Calculated properties

| Compound | Symmetry | Case | Functional | Remark | Result |
|---|---|---|---|---|---|
| cubic cuprous nitride | - | As on the N site, 1 in 8 | PET-OMAD-S (machine-learned potential) | - | substitution energy E_sub 0.86 eV |
| ordered Mg0.2Zn0.8S | Imm2 | (100) surface plane, 3.8 Å film | PBEsol | - | specific surface energy 0.45 J/m² |
| CoNiSi4 | P4/mmm | neutral Si-site vacancy, 24-atom cell, from the pure elements | PBE | - | E_f 2.01 eV |
| Re3MoO12 | P4/mmm | neutral O vacancy (site 1 of 4), 32-atom cell, from the pure elements | PBEsol | doubtful | E_f 4.03 eV |
| Zn3SSe2 | P63mc | - | RPBE | - | V/N 24.1 Å3/atom |
| MgCoTi2O6 | R3 | - | LDA | - | max. atomic spin moment m_s 2.476 μB |
| ScAgBr4 | P2/m | nanosheet, 1 layer | PBE+D3(BJ) | - | cleavage energy 0.22 J/m² |
| Ge4SSe3 | Pm | neutral Ge-on-S antisite, 32-atom cell | HSE06@PBE | - | calculated ε(lowest unoccupied) − ε(highest occupied) 0.656 eV |